Computed values

RbLiMoO4 (Cc) by r²SCAN → bulk modulus 24 GPa